Formula  Space group  Functional  Shear modulus G [GPa]  Tensile modulus [GPa]  Poisson ratio  Crystal density [g/cm3]  Bulk modulus [GPa]  Universal anisotropy index A^U
trigonal Ca2Mg12In7  P-3  r2SCAN  21.7  55.4  0.28  3.87  39.2  1.3
Sr4Ag3Au  Pmm2  r2SCAN  15.7  40.6  0.29  5.83  32.6  0.23